Task: estimate the HSE06 + SOC result for holes in Bi4Se3S3 in Pmc21.
Answer: S at carrier concentration 1e+18 cm⁻³ and T = 600 K 614 μV/K, S at carrier concentration 1e+19 cm⁻³ and T = 600 K 416 μV/K, S at carrier concentration 1e+20 cm⁻³ and T = 600 K 227 μV/K and S at carrier concentration 1e+21 cm⁻³ and T = 600 K 95 μV/K

Task: estimate the r2SCAN + SOC result for p-type conduction in SnTiO4 in I-4m2.
Answer: S at carrier concentration 1e+18 cm⁻³ and T = 600 K 816 μV/K, S at carrier concentration 1e+19 cm⁻³ and T = 600 K 618 μV/K, S at carrier concentration 1e+20 cm⁻³ and T = 600 K 420 μV/K and S at carrier concentration 1e+21 cm⁻³ and T = 600 K 222 μV/K